Calculated properties

GeSi2 [P3m1], -1.6% biaxial strain in the (11-20) plane by HSE → calculated band gap 0.83 eV